compound, space group, functional, remark, net magnetization [μ_B/atom]
MgCaC, "Pnma, No. 62", r2SCAN+rVV10, -, 0.00
WRuO₄N, "P4̄2₁m, No. 113", r2SCAN+rVV10, -, 0.00
Al₈W₃, "C2/m, No. 12", r²SCAN, -, 0.00
MoGa₂O₆, "Cmc2₁, No. 36", r²SCAN, -, 0.00
Fe₇B₃, "P6₃mc, No. 186", r²SCAN, -, 1.61
Zn2AuSbO6, P2/m, r2SCAN+rVV10, -, 0.00
GaNi₂SiS₄, "I4̄, No. 82", r2SCAN+rVV10, -, 0.12
Al2SeF4, Fmmm, r2SCAN+rVV10, -, 0.00
YGeRuO₆, "P312, No. 149", r2SCAN+rVV10, -, 0.00
PdCr₃, "Cmmm, No. 65", r²SCAN, -, 0.00
Al₂Zn₂CuNi₄Ta, "R3̄m, No. 166", r²SCAN, -, 0.00
BeZnP2, Pca21, r²SCAN, -, 0.00
Cd3SnP2S2, P3m1, r2SCAN+rVV10, -, 0.00
CuInAlTe4, P2221, r2SCAN+rVV10, -, 0.00
V₃FeS₄Cl₄, "Cc, No. 9", r2SCAN+rVV10, the magnetic order is undecided, 0.08
LaBaO₂, "R3̄m, No. 166", r2SCAN+rVV10, -, 0.00
Mn₃BaSe₄, "Cm, No. 8", r²SCAN, -, 0.00
MnCa₂GeO₆, "P2₁/c, No. 14", r²SCAN, the magnetic order is undecided, 0.30
TiIn₂CaO₆, "Pnma, No. 62", r²SCAN, -, 0.00
NbTaIrO₇, "Pna2₁, No. 33", r2SCAN+rVV10, -, 0.00
InCoTeO₅, "P2₁/m, No. 11", r2SCAN+U+rVV10, -, 0.00
SnCuV₂, "P4/mmm, No. 123", r²SCAN, -, 0.00
SeO (selenium monoxide), "C2, No. 5", r2SCAN+rVV10, -, 0.00
AgSbSe, "P1̄, No. 2", r2SCAN+rVV10, -, 0.00